Computed values

r2SCAN+rVV10 predicts that the reaction MoCl5 → MoCl4* + Cl* at a full inhibitor layer of butanoic acid (bound by nPrCOOH → C4H7O2* + ½ H2; 5.6 per nm²) on bare TiN(100) (1.78 nm² cell) (remark: an unconfirmed saddle) has a Bader charge of the reacting Ti atom at the transition state of 2.05 e, a Bader charge of the reacting Mo atom at the transition state of 1.79 e and a Bader charge of the reacting Cl atom at the transition state of -0.67 e.